With PBEsol, we obtain for orthorhombic LaAgO₃ (lanthanum silver oxide) (Ama2) a highest zone-centre vibration of the computed cell of 613.9 cm⁻¹.

With rVV10, we obtain for trigonal Hf₃SSe₂Te₃ (P3m1) a density of states within about 0.2 eV of the Fermi level of 0.220 states/eV per atom, a shear modulus (Hill average) of 20.35 GPa, a Young's modulus (Hill average) of 50.47 GPa, an elastic constant C11 of 90.34 GPa, an elastic constant C12 of 19.26 GPa and an elastic constant C13 of 12.96 GPa.

Calculations on trigonal CdPbSnSe₃ (cadmium lead tin selenide) (P3m1) (same cell size and shape as MgPbSnSe₃) with PBEsol yield a mean distance to the nearest neighbour of 2.895 Å and a mean distance from the Cd site to its 6 nearest neighbours of 2.828 Å.

Calculations on tetragonal LaZr₂Ir₂ intermetallic (I4/mmm) (under 2 GPa pressure) with mBEEF yield a density of states within about 0.2 eV of the Fermi level of 0.668 states/eV per atom.

With HSE06, we obtain for rhombohedral InGa₃PAs₃ (R3m) (+2% strain applied along the [11̄00] axis) a computed smallest direct gap of 0.745 eV.

With PBEsol, we obtain for Mg3BeSeTe3 (Pmm2) an elastic Debye temperature of 220.9 K.

Calculations on TaRhNiAu (I-4m2) with optB88-vdW yield a volume of 15.0 Å³/atom.

Calculations on monoclinic NaLiCa₂AsP (Pm) ((2+2) SL) with r2SCAN yield a mean electronic relative permittivity of 5.647 and a long-wavelength refractive index (mean over directions) of 2.376.

Calculations on rhombohedral CaLaAsTe (R3m) with PET-OMAD-S (machine-learned potential) yield a bulk modulus of 43 GPa.

With LDA, we obtain for tetragonal MgCdZn₂O₄ (magnesium cadmium zinc oxide) (I4̄2m) (remark: doubtful: it includes the strain energy of another functional's geometry) an energy of formation of -1.85 eV/atom.

With r2SCAN, we obtain for monoclinic scandium dioxide (C2/m) (+3% strain applied along the [100] axis) a computed smallest direct gap of 3.904 eV.

With PBEsol, we obtain for hexagonal MgLi₅ intermetallic (P6̄2m) (same cell size and shape as MgSn₅) a mean distance to the nearest neighbour of 3.248 Å and a mean distance from the Li site to its 12 nearest neighbours of 3.299 Å.

With PBEsol, we obtain for rhombohedral Sr₂RuGa intermetallic (R3m) (under 4.5 GPa pressure) a density of states within about 0.2 eV of the Fermi level of 0.863 states/eV per atom and a mean Fermi velocity of 2.915 10⁵ m/s.

Calculations on MgRhZn (P-62m) with PBEsol (remark: without LO-TO splitting) yield a top optical phonon of 264 cm-1.

With rVV10, we obtain for trigonal Hf₃S₃SeTe₂ (P31m) ([112̄0]–[0001] shear strain: +1.12%) (remark: without LO-TO splitting) a top optical phonon of 276 cm-1.

Calculations on cubic RbCdIrH₆ (rubidium cadmium iridium hydride) (F4̄3m) with HSE06 yield a density of 6.204 g/cm³, a mean distance to the nearest neighbour of 1.890 Å, a lattice constant a of 7.513 Å and a mean distance from the Rb site to its 12 nearest neighbours of 2.665 Å.